* orthorhombic TiMo2N4 in Pbcn, #60: derived from VASP (r2SCAN) and from the RPA on formation and cohesion (on r2SCAN's orbitals) absolute difference between the RPA and DFT formation energies 0.20 eV/atom